Simulation summary

cubic C [Fd-3m], interstitial Cu (Cu_i), charge state -2, 1 unpaired electron / r2SCAN / 4th shortest Cu–C interatomic distance 1.80 Å / k_stretch(Cu–C) for the 4th nearest C 17.2 eV/Å² / 5th shortest Cu–C interatomic distance 2.01 Å / k_stretch(Cu–C) for the 5th nearest C 4.6 eV/Å²